First-principles data

Task: estimate the HSE06 (relaxed in HSE06) result for hydrogen interstitial (H_i) in low-density amorphous InGaZnO4, density 5.53 g/cc (remark: a learned potential made the glass; not checked against measurements; in r2SCAN it would probably ionise first at some sites).
Answer: standard deviation over sites of the lowest single-hop barrier (charge -1, H moves among the metals) 0.44 eV

Task: estimate the r²SCAN-D4//ωB97X-D3(BJ) result for gaseous SnHMe2 (name: hydridodimethyltin) (remark: not checked against measurements).
Answer: vertical ionization energy 7.58 eV, adiabatic ionization energy 6.77 eV, vertical electron affinity 0.87 eV, adiabatic electron affinity 1.57 eV and anion vertical detachment energy 1.92 eV

Task: estimate the B2GP-PLYP-D3(BJ)//ωB97X-D3(BJ) result for gaseous Si(nPr)Cl2 (name: dichloro(propyl)silicon) (remark: not checked against measurements).
Answer: vertical ionization energy 8.17 eV, adiabatic ionization energy 7.00 eV, vertical electron affinity 1.22 eV and anion vertical detachment energy 2.85 eV

Q: What does ωB97M-V/SMD//B3LYP-D4 with 12 explicit outer waters and a learned potential's vibrations give for the conversion of singlet octahedral [VOF3(OH)(H2O)]⁻ to singlet trigonal bipyramidal [VOF3(OH)]⁻ in aqueous solution (mass-balanced with liquid-phase water) (remark: not checked against measurements; unsure by about 10 kJ/mol)?
A: The standard Gibbs energy change at 25 °C is 9.0 kJ/mol.

Q: What does transition-state theory on rev-vdW-DF2//r²SCAN+rVV10 give for the reaction O-Zr(C5H5)(NMe2)2* + NH3 → O-Zr(C5H5)(NH2)(NMe2)* + HNMe2 (co-reactant's ligand exchange; following O-H* + ZrCp(NMe2)3 → O-Zr(C5H5)(NMe2)2* + HNMe2; the grafted Zr is bonded to one O of the surface) on alpha-cristobalite SiO2 (101) surface, single silanol coverage 4.9 /nm² (1.63 nm² supercell) (remark: r2SCAN+rVV10 missed its lab check on barriers; a barrierless path may exist; a higher saddle may lie on the way; a lower path may exist; other bonds change too; the products lie above the transition state)?
A: The log10 of the rate of crossing the barrier in s⁻¹ (from the gas at 1 Torr, per free site, 100 °C) is 0.9, the log10 of the rate of crossing the barrier in s⁻¹ (from the gas at 1 Torr, per free site, 200 °C) is 0.9, the log10 of the rate of crossing the barrier in s⁻¹ (from the gas at 1 Torr, per free site, 300 °C) is 0.9 and the log10 of the rate of crossing the barrier in s⁻¹ (from the gas at 1 Torr, per free site, 400 °C) is 1.0.

Q: What does ωB97M-V/C-PCM//B3LYP-D4 give for the aqueous Sn(OH)3-OSn(OH)3 + HF2⁻ reaction (Sn–O cleavage, SnO2 cluster model) (microsolvated by 3 extra waters, 1 mol/L etchant, metal binds the entering ligand first) (remark: this method missed its lab check; the metal has fewer neighbors than in many solids, so may react far more easily than its film; the metal may hold too few waters; ωB97M-V's barriers on metals are below measured ones; forms with a further bridge, which can be much lower, were left out)?
A: The Gibbs energy barrier at 25 °C (largest rise from the reactants or any minimum reached first) is 53.8 kJ/mol and the log10 of the Eyring rate per bond in s⁻¹ (25 °C, 1 mol/L of etchant) is 3.4.

Q: What does PBE0-D3(BJ)//ωB97X-D3(BJ) give for gaseous Si(NEt2)2 (name: bis(diethylamido)silicon) (remark: not checked against measurements)?
A: The vertical ionization energy is 7.26 eV and the adiabatic ionization energy is 6.93 eV.

Q: What does HSE06 on r²SCAN geometries give for a Ga atom (bonded to 5 O at 1.86 to 2.08 Å) in Ga2O3 (amorphous) (no defects, quench #4) (remark: such values missed their lab check; a learned potential made the glass)?
A: The quadrupole coupling C_Q of ⁷¹Ga is 7.1 MHz.

Task: estimate the r²SCAN on r²SCAN+rVV10 geometries result for a surface Co atom (bonded to 7 Si, and to O of the adsorbate; 0.6 Å below the adsorbate-free surface's top heavy atom) beside reacted H2O2 (split into OH (on Si) and OH (on Co and Si)) on clean CoSi2(111) with the surface stacking sequence Si/Co/Si (surface concentration Γ = 0.91 nm⁻²) (remark: other products may be lower).
Answer: Bader charge of Co (ground state) -0.84 e and Bader charge of Co (with the core hole, counting its charge) -0.59 e

Task: estimate the rev-vdW-DF2 result for CCHCH2CHCCHCH2CO(ads) on Ir(111).
Answer: net Bader charge on the adsorbate -0.83 e, work function change on adsorption (one adsorbate per 1.03 nm²) -1.22 eV and highest harmonic wavenumber of the adsorbate 3023 cm-1

Task: estimate the RPBE//r²SCAN+rVV10 result for the reaction Si-H* + MoO2Cl2 → Si-MoO2Cl* + HCl (ligand exchange on a hydrogen-ended surface) on H/Si0.5Ge0.5(100)-(2×1) with 1 H on every dimer atom (1.22 nm² supercell) (remark: not checked against measurements; one random arrangement of the alloy).
Answer: adsorption energy before reaction (negative if bound) 0.43 eV, reaction energy (from the separated reactants to the separated products) 1.05 eV, reaction energy (from the separated reactants to the adsorbed products, before desorption) 1.13 eV and desorption energy of the gaseous product -0.08 eV

Q: What does HSE06 on r²SCAN geometries give for an H atom (of a hydroxyl; nearest O at 0.971 and 2.15 Å; its O has Ga at 2.02 Å (which has 5 O), Ga at 2.02 Å (5 O), Zn at 2.29 Å (5 O)) at interstitial H (charge -1; as a hydroxyl; nearest metals Ga at 2.5 Å, Ga at 2.6 Å, Zn at 2.7 Å, Zn at 2.7 Å and Zn at 3.0 Å) in amorphous 2:1:2 indium-gallium-zinc oxide (remark: such values missed their lab check, which had only other elements; a learned potential made the glass; it may ionize in a larger cell; metals trap two of the electrons, and in HSE06 such forms are almost never as stable as charge +1; includes a lasting rearrangement of the glass)?
A: The quadrupole coupling C_Q of ²H is 0.281 MHz and the field-gradient asymmetry η is 0.07.

Q: What does r²SCAN + spin-orbit coupling give for orthorhombic LaNi (Cmcm, no. 63) (geometry optimized at the r²SCAN level, axis convention a < c < b)?
A: The product ρλ of resistivity and mean free path (constant mean free path, along a) is 11.4 ×10⁻¹⁶ Ω m², the product ρλ of resistivity and mean free path (constant mean free path, along b) is 20.6 ×10⁻¹⁶ Ω m², the product ρλ of resistivity and mean free path (constant mean free path, along c) is 8.88 ×10⁻¹⁶ Ω m² and the product ρλ of resistivity and mean free path (constant mean free path, from the conductivity's mean over directions) is 12.1 ×10⁻¹⁶ Ω m².

Task: estimate the r²SCAN result for Ta (Im-3m) (in shear on (110) along [1-11], other stresses relaxed).
Answer: strain normal to the plane (at 1.4% shear strain) 0.0 %, strain normal to the plane (at 3.5% shear strain) 0.0 %, strain normal to the plane (at 7% shear strain) 0.1 %, strain normal to the plane (at 10.5% shear strain) 0.0 % and strain normal to the plane (at 11.4% shear strain) -0.2 %

Q: What does HSE06 give for orthorhombic Ni5Ga3Sn2 (Cmcm, no. 63) (geometry optimized at the r²SCAN level, axis convention a < c < b)?
A: The mean Fermi velocity is 7.80 ×10⁵ m/s.

Q: What does r²SCAN+rVV10 give for Hf0.5Zr0.5O2 (polar orthorhombic Pca2₁) doped with Sm on 18.8% of the cation sublattice and charge-balanced by vacancies on 4.69% of O sites (zero stress, one Hf13Zr13Sm6O61 special quasirandom structure (SQS)) (remark: the polar phase is strongly distorted; a more distorted form of the stress-free polar phase is lower)?
A: The mean Born effective charge of Sm is 4.07 e, the mean Born effective charge of Hf is 5.15 e, the mean Born effective charge of Zr is 5.24 e and the mean Born effective charge of O is -2.62 e.